Simulation summary

Cr3VHf2 (R-3m) was studied in r²SCAN, where its d_NN(Cr–Cr) equals 2.54 Å, its closest V–Cr contact distance equals 2.55 Å and its closest Hf–Cr contact distance equals 2.98 Å. Within r²SCAN, La2ZrAg (P4/mmm) is found to have a V_zz at the La nucleus of -9.77 ×10²¹ V/m², a lanthanum electric field gradient (EFG) asymmetry parameter of 0.00, an absolute value of eQV_zz/h at the lanthanum nucleus of 48.7 MHz, a highest ν_NQR(La) of 10.4 MHz, a V_zz at the Zr nucleus of 6.76 ×10²¹ V/m² and a zirconium electric field gradient (EFG) asymmetry parameter of 0.00. Within r²SCAN, L10 PtNi is found to have a V_zz at the Ni nucleus of 2.82 ×10²¹ V/m², a nickel electric field gradient (EFG) asymmetry parameter of 0.00, an absolute value of eQV_zz/h at the nickel nucleus of 11.0 MHz and a highest ν_NQR(Ni) of 5.52 MHz. In4YCaO8 (R3m) was studied in r²SCAN, where its unscreened Drude plasma energy equals 2.44 eV, its lowest bare plasma energy over all polarisations equals 2.25 eV, its energy of the lowest plasmon mode equals 1.20 eV, its onset of interband transitions equals 1.30 eV, its photon-energy span of the clear window above the plasmon equals 0.10 eV and its total solar absorptance of an opaque surface equals 80 %. Within r²SCAN, CaMgRh (P-62m) is found to have an average net Bader charge per Ca atom of 1.29 e, an average net Bader charge per Mg atom of 1.36 e and an average net Bader charge per Rh atom of -2.65 e. IrSc2Ge2 (P4/mbm) was studied in r²SCAN, where its intensity reflection coefficient at 450 nm equals 45 %, its intensity reflection coefficient at 550 nm equals 43 %, its intensity reflection coefficient at 633 nm equals 44 % and its intensity reflection coefficient at 650 nm equals 44 %. Within r²SCAN, Sn2AlCa2 (C2/m) is found to have an imaginary dielectric function ε_2 (interband only) at 0.5 eV of 39, an imaginary dielectric function ε_2 (interband only) at 0.75 eV of 29, an imaginary dielectric function ε_2 (interband only) at 1 eV of 23, an imaginary dielectric function ε_2 (interband only) at 1.25 eV of 15, an imaginary dielectric function ε_2 (interband only) at 1.5 eV of 18 and an imaginary dielectric function ε_2 (interband only) at 2 eV of 19. Al3PdZr2 (R-3m) was studied in r²SCAN, where its lightness (L*) equals 77, its colour parameter a* equals 2, its colour coordinate b* equals 3 and its CIE 1976 a,b chroma equals 4. Within HSE, klockmannite cupric selenide is found to have a calculated band gap E_g of 0.00 eV. Within r²SCAN, SnNb4B2P (P-6m2) is found to have a real part of the relative permittivity at 633 nm of 8.2 and an ε_2 at 633 nm of 25. La2Pd3Al9 (Cmcm) was studied in r²SCAN, where its imaginary dielectric function ε_2 (interband only) at 0.5 eV equals 32, its imaginary dielectric function ε_2 (interband only) at 0.75 eV equals 28, its imaginary dielectric function ε_2 (interband only) at 1 eV equals 30, its imaginary dielectric function ε_2 (interband only) at 1.25 eV equals 33, its imaginary dielectric function ε_2 (interband only) at 1.5 eV equals 32 and its imaginary dielectric function ε_2 (interband only) at 2 eV equals 27. Within r²SCAN, Pa2BaLi2O7 (I4/mmm) is found to have an E_hull of 56 meV per atom, a cohesive energy (E_coh) of 6.47 eV per atom, a theoretical density of 6.70 g/cm³ and a DFT+SOC formation energy of -3.333 eV per atom.